Computed values

At the r2SCAN+rVV10 level, CdPd in P4/mmm, no. 123 shows an energy to give off solid Cd of 0.76 eV per Cd atom.